Simulation summary

With DFT-r2SCAN, we obtain for a neutral Ga vacancy (4-fold site) in Ba2Sr3InGa5 (space group P-6m2) (33-atom cell) an average outward breathing displacement of the defect's nearest neighbours of -0.042 Å and a maximum host-atom displacement of 0.162 Å. With DFT (LDA), we obtain for Se-site Br in chalcopyrite silver gallium diselenide (1 in 16) (remark: doubtful: it includes the strain energy of another functional's geometry) an energy of substitution of 0.56 eV. With DFT-PBEsol, we obtain for Pd-site Au in CaPdPtGe2 (space group I-4m2, #119) (1 in 5) an electronic DOS in a window of about ±0.4 eV centered on the Fermi energy of 0.423 states/eV per atom. Calculations on a (0 0 1) slab of C2S (Ca2SiO4) (space group C2/c, #15) (11.9 Å film) with HISS yield a computed bandgap energy of 6.37 eV. With DFT-HSE06, we obtain for SrPdNiGa5 (space group Imm2, #44) an electronic DOS in a window of about ±0.2 eV centered on the Fermi energy of 0.231 states/eV per atom. With SCAN+rVV10, we obtain for HgAlBSnO6 (space group R3, #146) a volume per atom of 11.7 Å^3/atom. Calculations on N-site Ge (site 3 of 4) in In3N2P (space group P1, #1) (1 in 8) with MACE-MPA-0 (machine-learned potential) yield an energy of substitution of 0.37 eV. Calculations on Te-site Bi (6-fold site) in Sb2STe2 (space group R3m, #160) (under +1.2% of biaxial strain in the (0001) plane, 25% Bi) with rev-vdW-DF2 yield an a of 4.234 Å, a c-axis lattice parameter of 28.66 Å, an average distance from the dopant site to its 6 nearest neighbors of 3.206 Å and a per-atom volume change ΔV/V_0 of -0.191 %. Calculations on a (0 0 1) slab of RhBiSe (space group P213, #198) (12.6 Å film) with DFT-PBEsol yield a surface energy γ of 0.93 J/m2. Calculations on a substitutional vanadium dopant in diamond-cubic germanium (1 in 54) with DFT (LDA) (remark: doubtful: the moment doesn't fit the electron count, so bands are partly filled on this k-mesh) yield a net spin magnetization integrated over the cell of 1.578 Bohr magnetons and a highest spin moment of any atom of 1.464 Bohr magnetons. Calculations on Ni-site Pt in CaNi2O5 (space group Pmmn, #59) (1 in 8) with MS-PBEl (remark: doubtful: it includes the strain energy of another functional's geometry) yield an energy of substitution of 2.23 eV. Calculations on Pb-site Sn in MgPbF6 (space group R-3, #148) (1 in 4) with DFT-r2SCAN yield an a of 5.184 Å, a c-axis lattice parameter of 14.07 Å, an average distance from the dopant site to its 6 nearest neighbors of 1.976 Å and a per-atom volume change ΔV/V_0 of -0.682 %.